At the PBEsol ΔSCF on r2SCAN+rVV10 geometries level, a C atom (in C2H6NSb; bonded to 3 H and N; one of 2 alike) of the adsorbed product of the step O-Sb(NMe2)2* + H → O-Sb(NMe2)* + HNMe2 (earlier: Sb(NMe2)3 binds at O-H and loses NMe2 as HNMe2) on α-cristobalite SiO2(101) with 4.9 single silanols per nm² (coverage 0.61 per nm²) (remark: its lab check passed, but had no case like this; the product may have lower forms; less sure, as electrons probably drifted into a level that the hole pulls down) shows a C 1s BE (vs. E_vac of the adsorbate-free surface, one-point calibration to experiment) of 290.96 eV.

According to r2SCAN ΔSCF on r2SCAN+rVV10 geometries, a C atom (in C4F6; bonded to F and 2 C, and to Si of the surface; one of 2 alike) of reacted hexafluorobutadiene (turned into C4H4F6N2 (with H4N2 from the slab, on Si)) on Si(100)-(2×1), with one NH2 and one H on each dimer, and every NH2 on the same side of the row (coverage 0.85 per nm²) (remark: its lab check passed, but had no case like this; other products may be lower) has a C 1s BE (vs. E_vac of the adsorbate-free surface, one-point calibration to experiment) of 291.01 eV.

According to r2SCAN ΔSCF on r2SCAN+rVV10 geometries, a C atom (bonded to H and 2 C) of intact adsorbed acetylacetone (enol) on hydroxylated monoclinic HfO2(-111), with 2.3 terminal OH, 2.3 bridging OH and 2.3 H2O per nm² (coverage 0.76 per nm²) (remark: its lab check passed, but had no case like this; at best metastable, as a reacted form is lower) has a C 1s BE (vs. E_vac of the adsorbate-free surface, one-point calibration to experiment) of 290.37 eV.

At the r2SCAN ΔSCF on r2SCAN+rVV10 geometries level, a C atom (in a molecule with no bond to the surface; bonded to 2 H and 2 C; one of 2 alike) of intact adsorbed BuNH2 on surface-hydroxylated (0001) α-Al₂O₃ (areal density of bridging OH = 15.3 nm⁻²) (coverage 0.73 per nm²) shows a C 1s BE (vs. E_vac of the adsorbate-free surface, one-point calibration to experiment) of 289.55 eV.

According to r2SCAN ΔSCF on r2SCAN+rVV10 geometries, a C atom (in C5H4; bonded to H and 2 C, and to Cu of the surface; one of 4 alike) of the adsorbed product of the step C5H5* → C5H4* + H* (earlier: Cp is adsorbed alone) on uncovered (111) face of copper (coverage 1.14 per nm²) (remark: its lab check passed, but had no case like this; the product may have lower forms) has a C 1s binding energy (referenced to the Fermi level, calibrated to one measured line) of 283.58 eV.

According to r2SCAN ΔSCF on r2SCAN+rVV10 geometries, a C atom (in C2H4; bonded to 2 H and C, and to Al of the surface; one of 2 alike) of the adsorbed product of the step Et* → CH2=CH2* + H* (earlier: Et is adsorbed alone) on uncovered (111) face of aluminum (coverage 0.91 per nm²) (remark: its lab check passed, but had no case like this; the product may have lower forms) has a C 1s binding energy (referenced to the Fermi level, calibrated to one measured line) of 283.06 eV.

According to r2SCAN ΔSCF on r2SCAN+rVV10 geometries, a C atom (in C5O5W; bonded to O and W, and to Pd of the surface; one of 3 alike) of reacted W(CO)6 (split into C5O5W (on Pd) and CO (on Pd)) on uncovered (111) face of palladium (coverage 0.95 per nm²) (remark: its lab check passed, but had no case like this; other products may be lower) has a C 1s binding energy (referenced to the Fermi level, calibrated to one measured line) of 285.45 eV.

At the PBEsol ΔSCF on r2SCAN+rVV10 geometries level, a C atom (in C4H10Al; bonded to 2 H, C and Al; C-C 1.54 Å, C-Al 1.97 Å) of reacted AlEt3 (split into C4H10Al (on O) and C2H5 (on Zn)) on hydroxyl-terminated wurtzite ZnO(0001) with bridging OH at a surface density of 5.6 nm⁻² (coverage 0.92 per nm²) (remark: its lab check passed, but had no case like this; the slab has an unscreened polarization field; the slab's own field lowers the top's lines by roughly 0.2 eV against the substrate's; other products may be lower) shows a C 1s BE (vs. E_vac of the adsorbate-free surface, one-point calibration to experiment) of 286.88 eV.

At the RPBE ΔSCF on r2SCAN+rVV10 geometries level, a C atom (bonded to 2 H, O and C) of intact adsorbed EtOH on uncovered (110) face of tantalum (coverage 0.81 per nm²) (remark: at best metastable, as a reacted form is lower) shows a C 1s binding energy (referenced to the Fermi level, calibrated to one measured line) of 286.50 eV.

At the HSE06 ΔSCF on r2SCAN+rVV10 geometries level, a C atom (bonded to 2 H and 2 C; one of 2 alike) of intact adsorbed BuNH2 on hydroxyl-covered anatase TiO₂(001) with a terminal OH density of 4.7 × 10¹⁴ cm⁻² (coverage 0.78 per nm²) (remark: the real surface's full reconstruction is left out; at best metastable, as a reacted form is lower) shows a C 1s BE (vs. E_vac of the adsorbate-free surface, one-point calibration to experiment) of 290.50 eV.

According to PBEsol ΔSCF on r2SCAN+rVV10 geometries, a C atom (bonded to 3 H and N; one of 4 alike) of intact adsorbed W(NtBu)2(NMe2)2 on bare (010) surface of NiSi (space group Pnma, b < a and b < c) (coverage 0.44 per nm²) (remark: its lab check passed, but had no case like this; the thin slab distorts; the surface is metastable, as it has a lower form; partly dissociated, with a bond stretched by over 18%) has a C 1s binding energy (referenced to the Fermi level, calibrated to one measured line) of 285.44 eV.

According to r2SCAN ΔSCF on r2SCAN+rVV10 geometries, a C atom (bonded to H, 2 C and Co; one of 5 alike) of intact adsorbed CoCp(CO)2 on hydroxylated m-ZrO₂(1̄11) slab with 4.5 bridge-bonded OH per nm² of surface (coverage 0.75 per nm²) (remark: its lab check passed, but had no case like this) has a C 1s BE (vs. E_vac of the adsorbate-free surface, one-point calibration to experiment) of 290.42 eV.

According to HSE06 ΔSCF on r2SCAN+rVV10 geometries, a C atom (in C7H12HfNO; bonded to H, 2 C and Hf; one of 5 alike) of the adsorbed product of the step O-Hf(C5H5)(NMe2)2* + H2O → O-Hf(C5H5)(NMe2)(OH)* + HNMe2 (earlier: HfCp(NMe2)3 binds at O-H and loses NMe2 as HNMe2) on amorphous Ta2O5 with 4.7 OH per nm² (coverage 0.79 per nm²) (remark: its lab check passed, but had no case like this; one small patch, and a learned potential made the glass; the surface is metastable, as it has a lower form; the product may have lower forms) has a C 1s BE (vs. E_vac of the adsorbate-free surface, one-point calibration to experiment) of 289.57 eV.

At the RPBE ΔSCF on r2SCAN+rVV10 geometries level, a C atom (in CF2; bonded to 2 F, and to 2 Ta of the surface) of reacted CF3 (split into CF2 (on Ta) and F (on Ta)) on bare cubic TaN(100), distorted (coverage 0.65 per nm²) (remark: its lab check passed, but had no case like this; the thin slab distorts; the surface is metastable, as it has a lower form; the slab is probably too thin, so it may be 0.4 eV off; other products may be lower) shows a C 1s binding energy (referenced to the Fermi level, calibrated to one measured line) of 285.90 eV.

At the PBEsol ΔSCF on r2SCAN+rVV10 geometries level, a C atom (in a molecule with no bond to the surface; bonded to 3 H and N; one of 6 alike) of intact adsorbed SiH(NMe2)3 on β-Si3N4(0001) with 6.0 NH2 and 6.0 NH per nm² (coverage 0.67 per nm²) (remark: its lab check passed, but had no case like this) shows a C 1s BE (vs. E_vac of the adsorbate-free surface, one-point calibration to experiment) of 290.05 eV.

According to r2SCAN ΔSCF on r2SCAN+rVV10 geometries, a C atom (bonded to 2 H, N and C; C-N 1.47 Å, C-C 1.53 Å; one of 3 alike) of intact adsorbed Zr(NEtMe)4 on bare Ru(0001) (coverage 0.63 per nm²) (remark: its lab check passed, but had no case like this) has a C 1s binding energy (referenced to the Fermi level, calibrated to one measured line) of 285.40 eV.

According to HSE06 ΔSCF on r2SCAN+rVV10 geometries, a C atom (bonded to H and 2 C; one of 4 alike) of intact adsorbed benzotriazole on adsorbate-free Ge(100) with buckled Ge-Ge dimers in a p(2×2) arrangement (coverage 0.78 per nm²) (remark: its lab check passed, but had no case like this; less sure, as electrons probably drifted into a level that the hole pulls down) has a C 1s BE (vs. E_vac of the adsorbate-free surface, one-point calibration to experiment) of 290.46 eV.

According to PBEsol ΔSCF on r2SCAN+rVV10 geometries, a C atom (in C3H9Si; bonded to 3 H and Si; C-Si 1.85 Å; one of 2 alike) of reacted SiMe3Cl (split into C3H9Si (on O) and Cl (on Sn)) on SnO₂(110) (rutile, clean surface) (coverage 0.78 per nm²) (remark: its lab check passed, but had no case like this; other products may be lower) has a C 1s BE (vs. E_vac of the adsorbate-free surface, one-point calibration to experiment) of 289.43 eV.

At the HSE06 ΔSCF on r2SCAN+rVV10 geometries level, a C atom (in CH3O3S; bonded to 3 H and S) of reacted MeSO3H (split into CH3O3S (on Cu) and H (on O)) on clean (111) surface of Cu₂O (coverage 0.81 per nm²) (remark: its lab check passed, but had no case like this; another termination may be more stable; the surface is metastable, as it has a lower form; includes a rearrangement of the slab; other products may be lower; less sure, as electrons probably drifted into a level that the hole pulls down) shows a C 1s BE (vs. E_vac of the adsorbate-free surface, one-point calibration to experiment) of 290.97 eV.

At the r2SCAN ΔSCF on r2SCAN+rVV10 geometries level, a C atom (bonded to H, 2 C and Ru; one of 4 alike) of intact adsorbed Ru(EtCp)2 on uncovered (111) face of rhodium (coverage 1.01 per nm²) (remark: its lab check passed, but had no case like this; partly dissociated, with a bond stretched by over 18%) shows a C 1s binding energy (referenced to the Fermi level, calibrated to one measured line) of 284.67 eV.

At the PBEsol ΔSCF on r2SCAN+rVV10 geometries level, a C atom (bonded to O and 2 C, and to As of the surface) of intact adsorbed hexafluoroacetylacetone (enol) on bare In0.5Ga0.5As(110) (coverage 0.69 per nm²) (remark: its lab check passed, but had no case like this; the alloy is an ordered stand-in) shows a C 1s BE (vs. E_vac of the adsorbate-free surface, one-point calibration to experiment) of 291.50 eV.

At the r2SCAN ΔSCF on r2SCAN+rVV10 geometries level, a C atom (bonded to 3 H and C) of intact adsorbed Si(nPr)(OMe)3 on bare TiN(100) (coverage 0.56 per nm²) (remark: its lab check passed, but had no case like this; the hole is probably overscreened in this small cell) shows a C 1s binding energy (referenced to the Fermi level, calibrated to one measured line) of 286.28 eV.

According to HSE06 ΔSCF on r2SCAN+rVV10 geometries, a C atom (in C8H24N4Ta; bonded to 3 H and N; one of 8 alike) of the adsorbed product of the step O-H* + Ta(NMe2)5 → O-Ta(NMe2)4* + HNMe2 on hydroxylated bixbyite In2O3(111), with 3.4 bridging OH per nm² (coverage 0.56 per nm²) (remark: its lab check passed, but had no case like this; the product may have lower forms) has a C 1s BE (vs. E_vac of the adsorbate-free surface, one-point calibration to experiment) of 290.18 eV.

At the r2SCAN ΔSCF on r2SCAN+rVV10 geometries level, a C atom (bonded to O and 2 C, and to Mo of the surface; C-O 1.42 Å, C-C 1.47 to 1.51 Å, C-surface Mo 2.36 Å; one of 2 alike) of intact adsorbed Ru(acac)3 on uncovered (110) face of molybdenum (coverage 0.65 per nm²) (remark: its lab check passed, but had no case like this; partly dissociated, with a bond stretched by over 18%; at best metastable, as a reacted form is lower) shows a C 1s binding energy (referenced to the Fermi level, calibrated to one measured line) of 285.43 eV.